First-principles data

crystal  space group  case  theory  work function Φ [eV]  measured
cubic ReO3  Pm-3m  (110) surface  r²SCAN  6.42  ReO3 (Pm-3m): work function 6.75 eV (film, polycrystalline)
NdCuSb2  P4/nmm  (112) surface  r²SCAN  4.31  -
tetragonal Na2BaO (sodium barium oxide)  P4/nmm  (110) facet  r²SCAN  2.19  -
tetragonal Sc2ZrTe2 (scandium zirconium telluride)  I4/mmm  (001) facet  r²SCAN  4.37  -
L10 PtHg  -  (111) facet  PBEsol  4.61  -
orthorhombic ScHf3N (scandium hafnium nitride)  Pmn2_1  (010) facet  r²SCAN  3.43  -
C54 TiSi2  Fddd  (111) surface  r²SCAN  4.52  TiSi2 (Fddd): work function 4 eV
monoclinic Nd3MoCr2B12 (neodymium molybdenum chromium boride)  C2/m  (133) facet  r²SCAN  3.68  -
orthorhombic La5Pd4S (lanthanum palladium sulfide)  Immm  (121) facet  PBEsol  2.98  -
cubic VWTc2 intermetallic  Fm-3m  (331) facet  r²SCAN  4.45  -
cubic ScFeCo2 intermetallic  Fm-3m  (331) facet  r²SCAN  3.78  -
orthorhombic ReRuP (rhenium ruthenium phosphide)  Pnma  (112) facet  r²SCAN  4.58  -